compound & space group & system & method & E_ads of COOH (BEEF-vdW) [eV] & E_ads of HCOO (BEEF-vdW) [eV] & E_ads(COOH) − E_ads(HCOO) (BEEF-vdW) [eV] \\
\hline
Ag8As(110) surface & #139 & slab: large & BEEF-vdW, on RPBE's structures & -0.27 & -0.97 & 0.70 \\